Calculated properties

Formula  Symmetry  Case  Theory  Cell volume per atom [Å3/atom]
TiRu3O8  Immm  ε_biax = +1.6% in the (001) plane  r2SCAN  10.8
Li2CoGeO4  P2/m  uniaxial strain ε = -1% along [010]  PBEsol  8.8
HgZnSSe  P3m1  -  PBEsol  23.9
ordered Ge0.125Si0.875  Pmm2  under 3 GPa pressure  PET-OMat-S (machine-learned potential)  20.1